Computed values

Nb4Mn4Ru4AlGa3 in #215 | DFT (r2SCAN) (remark: doubtful: it includes the strain energy of another functional's geometry) | mixing enthalpy with respect to F-43m NbMnRuGa and F-43m NbMnRuAl: -1.229 meV per atom
Nb2Mn2Ru2AlGa in #115 | MACE-MPA-0 (machine-learned potential) | mixing enthalpy with respect to F-43m NbMnRuGa and F-43m NbMnRuAl: 3.191 meV per atom